We ran hybrid DFT (HSE06) on PdAuNi$_2$Sn$_8$ (I4/mmm) and found that its density of states within about 0.4 eV of the Fermi level is 0.340 states/eV per atom, its shear modulus (Hill average) is 26.87 GPa, its Young's modulus (Hill average) is 73.19 GPa, its highest zone-centre vibration of the computed cell is 174.3 cm⁻¹, its energy of mixing from PdNiSn4 and AuNiSn4 in the P4/mmm structure is 1.386 meV/atom and its Poisson's ratio (Hill average) is 0.362.
When TiSi$_5$Mo$_2$Ru$_4$ (I4/mmm) is calculated with DFT (r2SCAN), the density of states within about 0.4 eV of the Fermi level is 0.480 states/eV per atom.
We ran HSEsol on Ca$_2$ScSe$_3$ (C2/m) and found that its density of states within about 0.4 eV of the Fermi level is 0.306 states/eV per atom.
When SbTe$_2$Se$_3$ (Pm) is calculated with hybrid DFT (HSE06) (remark: doubtful: it relaxed to a cell whose proportions differ from the given one's by over 8%), the density of states within about 0.4 eV of the Fermi level is 0.344 states/eV per atom, the highest zone-centre vibration of the computed cell is 203.8 cm⁻¹ and the energy of mixing from SbTe5 and SbSe5 in the P2/m structure is -42.83 meV/atom.